{"formula": "oxygen interstitial defect in amorphous In-Ga-Zn oxide of metal composition In:Ga:Zn = 2:1:3", "case": "where, in charge state 0, a peroxide bond joins an O lying 2.09 and 2.19 Å from two In atoms to an O lying 2.20 Å from In and 2.24 Å from Zn", "xc": "DFT-r2SCAN", "remark": "a learned potential made the glass; not checked against measurements, and a related check on crystals missed; a single hole may be bound too weakly; one site in one model", "effective correlation energy U [eV]": -0.01}
{"formula": "wurtzite-type Al0.67Sc0.33N doped with beryllium on 8.33% of the cation sites and oxygen on 8.33% of the anion sites", "case": "cell and ions relaxed to zero stress, single Al28Sc16Be4N44O4 SQS cell", "xc": "DFT-HSE06", "remark": "the same calculation in r2SCAN+rVV10 missed its lab check", "optical permittivity perpendicular to c": 4.60, "optical permittivity along c": 4.85}
{"formula": "RhI3 adsorbed on RhSi(011) (MnP type, b < a < c setting) with Si termination", "xc": "RPBE//rev-vdW-DF2", "remark": "the same calculation in rev-vdW-DF2 missed its lab check on binding energies", "harmonic free energy of adsorption at 10 Pa (200 °C) [eV]": -2.03, "harmonic free energy of adsorption at 10 Pa (300 °C) [eV]": -1.74, "harmonic free energy of adsorption at 10 Pa (400 °C) [eV]": -1.46}
{"formula": "WOF surface species on an WSi2(112) slab (tetragonal, Si-terminated)", "xc": "RPBE//rev-vdW-DF2", "remark": "the same calculation in rev-vdW-DF2 missed its lab check", "adsorption energy (negative if bound) [eV]": -4.93, "formation energy (against W(s), HF(g), H2O(g) and H2(g)) [eV]": -1.48}
{"formula": "gas-phase reaction RuF5 + H2 → RuHF4 + HF", "xc": "CCSD(T)//PBE0-D3(BJ)", "remark": "not checked against measurements; oxidative addition wasn't searched", "activation enthalpy at 298 K (one step, from separated reactants) [kJ/mol]": 44.2}
{"formula": "bare monoclinic ZrO2(-111)", "case": "C atom (bonded to 3 H and C; one of 4 alike) of intact adsorbed Hf(NEtMe)4, coverage 0.75 per nm²", "xc": "PBEsol ΔSCF on r²SCAN+rVV10 geometries", "remark": "its lab check passed, but had no case like this", "core-level C 1s binding energy (from the vacuum level of the adsorbate-free surface, calibrated to one measured line) [eV]": 289.80}
{"formula": "gas-phase reaction CH2F2 → CHF2 + H", "xc": "a collision-limit estimate on CCSD(T)//PBE0-D3(BJ) with Lindemann falloff", "remark": "not checked against measurements", "log10 of an upper bound on the rate constant in s⁻¹ (300 °C, in 100 Pa of N2)": -24.9}
{"formula": "Ta", "sg": "Im-3m", "case": "in compression along [110], other stresses relaxed", "xc": "DFT-r2SCAN", "true compressive stress (at 11.2% compressive strain) [GPa]": 12.9, "true compressive stress (at 12% compressive strain) [GPa]": 12.8, "true compressive stress (at 12.5% compressive strain) [GPa]": 12.3, "true compressive stress (at 13% compressive strain) [GPa]": 11.7, "true compressive stress (at 14% compressive strain) [GPa]": 9.64}
{"formula": "Sr–Au pair (neutral atoms, isolated)", "case": "lowest state found, head-on (180° c.m. scattering), c.m. energies", "xc": "scalar-relativistic LDA", "remark": "not checked against measurements", "distance of closest approach (at 1 eV) [Å]": 1.966, "distance of closest approach (at 3 eV) [Å]": 1.875, "distance of closest approach (at 10 eV) [Å]": 1.692, "distance of closest approach (at 30 eV) [Å]": 1.466, "distance of closest approach (at 100 eV) [Å]": 1.197, "distance of closest approach (at 300 eV) [Å]": 0.959}
{"formula": "wurtzite GaN", "case": "complex of an interstitial fluorine atom and a fluorine-for-nitrogen substitution (F_i–F_N), lowest-energy structure taken separately for each charge", "xc": "DD-r²SCAN", "remark": "not checked against measurements", "lowest principal value of the elastic dipole (positive if it expands the crystal) (charge +1, Fermi level at the valence band top) [eV]": 11.6, "middle principal value of the elastic dipole (positive if it expands the crystal) (charge +1, Fermi level at the valence band top) [eV]": 15.5, "highest principal value of the elastic dipole (positive if it expands the crystal) (charge +1, Fermi level at the valence band top) [eV]": 22.3}
{"formula": "monoclinic Ga2O3", "case": "tellurium-for-oxygen substitution (Te_O), 3-fold Ga-coordinated O site, mean distance 1.91 Å, total magnetic moment 0 μB for q = +4 and 1 μB for q = +3", "xc": "HISS", "remark": "the same atoms are lower as another defect; a lower electronic state was found; one charge is never the lowest (negative U); one vibration describes it poorly; an unsure charge correction; such values missed their lab check", "Huang Rhys factor (charge +4, from the geometry of charge +3)": 43, "effective phonon energy (charge +4, along the +4/+3 configuration coordinate) [meV]": 48, "effective phonon energy (charge +3, along the +4/+3 configuration coordinate) [meV]": 33}
{"formula": "non-crystalline In-Zn oxide of metal composition In:Zn = 5:1", "case": "102 O atoms, defect-free quenched configuration #1", "xc": "LAK on r²SCAN geometries", "remark": "such values missed their lab check; a learned potential made the glass", "mean size of the quadrupole coupling C_Q of ¹⁷O (over all) [MHz]": 2.82, "mean size of the quadrupole coupling C_Q of ¹⁷O (over the 26 bonded to 3 metals) [MHz]": 4.46, "mean size of the quadrupole coupling C_Q of ¹⁷O (over the 71 bonded to 4 metals) [MHz]": 2.31, "mean size of the quadrupole coupling C_Q of ¹⁷O (over the 5 bonded to 5 metals) [MHz]": 1.59}
{"formula": "the gas-phase dissociative ionization e⁻ + IF4 → IF3 + F⁺ + 2 e⁻", "xc": "PBE0-D3(BJ)//ωB97X-D3(BJ)", "remark": "not checked against measurements", "thermochemical threshold energy at 0 K [eV]": 19.37}
{"formula": "the gas-phase reaction Al(CH3CH(CH2)CH3)Br2 → Al(CH3CH(CH2)CH3)Br + Br", "xc": "r²SCAN+rVV10//PBE0-D3(BJ)", "remark": "not checked against measurements", "reaction enthalpy at 298 K [kJ/mol]": 418.9}
{"formula": "CHC* → CH* + C* on Si-terminated Mo5Si3(110)", "xc": "harmonic transition-state theory on rev-vdW-DF2", "remark": "this method missed its lab check on barriers; the barrier may be far too high, as the path may not begin at the reactant's lowest pose", "log10 of the forward rate constant in s⁻¹ (200 °C)": -5.2, "log10 of the forward rate constant in s⁻¹ (300 °C)": -2.1, "log10 of the forward rate constant in s⁻¹ (400 °C)": 0.1, "log10 of the backward rate constant in s⁻¹ (300 °C, per site at unit coverages)": 0.8}
{"formula": "rutile SnO2", "sg": "P42/mnm", "case": "N on O's site, neutral, 1 unpaired electron, 1e20 defects/cm³, averaged over directions", "xc": "r²SCAN + T-matrix and Boltzmann transport", "remark": "this method missed its lab check; leaves out scattering by the defect's spin or reorientation", "lattice thermal conductivity at 300 K (with only the defect's mass change) [W/(m K)]": 47.1, "lattice thermal conductivity at 300 K (with only the defect's force-constant change) [W/(m K)]": 45.6}
{"formula": "H_i defect in amorphous Ga-Zn oxide, cation ratio Ga:Zn = 1:2", "case": "site-averaged, Fermi level at the conduction band minimum (n-type limit), ½H2 reference", "xc": "HISS", "remark": "a learned potential made the glass; not checked against measurements; some of its traps are shallow in r2SCAN, and may ionise in a larger cell", "formation energy (charge -1) [eV]": 0.10}
{"formula": "gas-phase dissociative electron attachment e⁻ + CH2C≡CH → CH2C + CH⁻", "case": "parent molecule: propargyl radical", "xc": "r²SCAN-D4//ωB97X-D3(BJ)", "remark": "not checked against measurements", "thermochemical threshold energy at 0 K [eV]": 5.71}
{"formula": "electron-impact dissociative attachment of ZrCl4(PH3) gas forming ZrCl3(PH3) and Cl⁻", "xc": "B2GP-PLYP-D3(BJ)//ωB97X-D3(BJ)", "remark": "not checked against measurements", "thermochemical threshold energy at 0 K [eV]": 1.26}
{"formula": "rutile GeO2", "sg": "P4_2/mnm", "case": "complex of an interstitial hydrogen atom and an aluminum-for-germanium substitution (H_i–Al_Ge), q = 0", "xc": "DFT-r2SCAN", "Bader charge of O (one atom 2.6 Å from the defect's centre, the higher in value of 2 sorts there) [e]": -1.30, "Bader charge of O (one atom 2.7 Å from the defect's centre) [e]": -1.29, "Bader charge of Ge (mean over 2 atoms 2.8 Å from the defect's centre) [e]": 2.57, "Bader charge of O (one atom 2.9 Å from the defect's centre, the lower in value of 2 sorts there) [e]": -1.40, "Bader charge of O (one atom 2.9 Å from the defect's centre, the higher in value of 2 sorts there) [e]": -1.30, "Bader charge of O (one atom 3.4 Å from the defect's centre) [e]": -1.29}
{"formula": "Ru(0001) B step with a triangular microfacet, Al at every third edge position and a single Ru adatom at it", "xc": "transition-state theory on RPBE with PBEsol's prefactor", "remark": "the same calculation in r2SCAN+rVV10 missed its lab check on barriers; functionals disagree on its spin; the added element's arrangement is assumed; the prefactor is assumed, and may be tenfold off", "rate per path of descending the step by exchange (25 °C) [s⁻¹]": 1.9e+07, "rate per path of descending the step by exchange (100 °C) [s⁻¹]": 2.1e+08, "rate per path of descending the step by exchange (250 °C) [s⁻¹]": 3.4e+09, "rate per path of descending the step by exchange (400 °C) [s⁻¹]": 1.6e+10}
{"formula": "bromellite (BeO)", "case": "interstitial magnesium atom (Mg_i)", "xc": "DFT-r2SCAN", "remark": "the guest may have taken a host atom's site", "distance from the Mg atom to its nearest neighbour, O (charge 0) [Å]": 1.87}
{"formula": "non-crystalline In-Ga oxide of metal composition In:Ga = 3:1", "case": "O atom (of a hydroxyl; neighbours In at 2.14 Å (which has 5 O), In at 2.21 Å (5 O), In at 2.54 Å (6 O); H at 1.002 Å; 1.0 Å from the defect) at interstitial H (charge -1; as a hydroxyl; nearest metals In at 2.4 Å, In at 2.5 Å, In at 2.6 Å, Ga at 2.9 Å and In at 2.9 Å)", "xc": "HSE06 on r²SCAN geometries", "remark": "such values missed their lab check; a learned potential made the glass; it may ionize in a larger cell; metals trap two of the electrons, and in HSE06 such forms are almost never as stable as charge +1", "quadrupole coupling C_Q of ¹⁷O [MHz]": 4.78, "field-gradient asymmetry η": 0.55}
{"formula": "unsupported (110) thin film of I41/amd anatase TiO2 with a thickness of 12 metal-atom layers", "case": "without adsorbed species", "xc": "PBEsol on r²SCAN+rVV10 geometries", "remark": "not checked against measurements; these methods wrongly put other TiO2 phases below rutile", "energy relative to the bulk rutile (P42/mnm) phase [meV per cation]": 252.2, "energy of the crystal that it was cut from relative to the bulk rutile (P42/mnm) phase [meV per cation]": -63.4}